Calculated properties

According to LAK on r2SCAN geometries, a Ga atom (bonded to 4 O; 3.35 Å from the defect) at an O vacancy holding two H (charge +2; as one H on metal and a hydroxyl; the missing O was bonded to 2 In and 2 Zn; nearest metals Zn at 1.9 Å, Zn at 2.0 Å, In at 2.3 Å, In at 2.7 Å and Ga at 3.5 Å) in low-density a-InGaZnO₄ (ρ = 5.24 g/cm³) (remark: such values missed their lab check; a learned potential made the glass) has a ⁷¹Ga quadrupole coupling constant (C_Q) of 12.2 MHz.